DFT results

compound  symmetry  lab value  functional  enthalpy of formation [eV per atom]
h-LiBH$_{4}$  -  LiBH4 (Pnma): formation enthalpy = -194 kJ/mol  r2SCAN  -0.3
TiBeB  Imma  -  r2SCAN  -0.6
ZrCuSi$_{2}$  P4/nmm, no. 129  -  r2SCAN  -0.5
Ti$_{2}$Mn$_{3}$PtC  P4/mmm, no. 123  -  r2SCAN  0.1
WGaAl$_{4}$  P6$_{3}$22, no. 182  -  r2SCAN  -0.1
Th2N2ClF  P4/nmm  -  r2SCAN  -2.8
Ca$_{2}$MnZnSb$_{2}$F$_{2}$  Pccm, no. 49  -  r2SCAN  -1.9
Zn$_{2}$GeO$_{4}$  Pbam, no. 55  -  r2SCAN  -1.7